First-principles data

crystal, case, theory, remark, "energy difference from the polar Pca2_1 film, E − E_film(Pca2_1) [meV per formula unit]"
aluminum-doped tetragonal Hf₀.₅Zr₀.₅O₂ (space group P42/nmc) with Al on 12.5% of its cation sites and compensating vacancies on 3.12% of its O sites, "film constrained in plane to the (111) net of the polar phase, biaxially strained by 0%, own lowest-energy orientation, alloy modeled by one Hf₁₄Zr₁₄Al₄O₆₂ SQS", r2SCAN+rVV10, "this method missed its lab check; the polar phase is strongly distorted; a more distorted form of the stress-free polar phase is lower; the tetragonal cell is distorted, and is tetragonal only on average", -57.1
polar orthorhombic (Pca21) ZrO2 with Mg on 6.25% of the cation sites and compensating vacancies on 3.12% of the O sites, "clamped to the polar phase's (111) plane at 0% biaxial strain, in its own lowest orientation, one quasi-random Zr30Mg2O62 cell", DFT (r2SCAN), not checked against measurements, -1.3
"Hf₀.₅Zr₀.₅O₂:Mg (Pca2₁, 6.25% cation-site substitution, 3.12% of O sites vacant for charge balance)", "film constrained in plane to the (111) net of the polar phase, biaxially strained by +2%, own lowest-energy orientation, alloy modeled by one Hf₁₅Zr₁₅Mg₂O₆₂ SQS", r2SCAN+rVV10, not checked against measurements, -0.2
antipolar orthorhombic (Pbca) HfO2 with Ce on 12.5% of the cation sites, "clamped to the polar phase's (111) plane at -2% biaxial strain, in its own lowest orientation, one quasi-random Hf28Ce4O64 cell", DFT (r2SCAN), not checked against measurements, -11.1